Simulation summary

| Crystal | Symmetry | Functional | net spin moment [μB/atom] |
|---|---|---|---|
| monoclinic Ti4TaIn | C2/m, monoclinic | r²SCAN | 0.00 |
| monoclinic Ti2NbSe4 | C2/m, monoclinic | r²SCAN | 0.00 |
| Mn3(P2O7)2 | P-1 | r²SCAN+U | 0.62 |
| cubic V3W | Fm-3m, cubic | r²SCAN | 0.00 |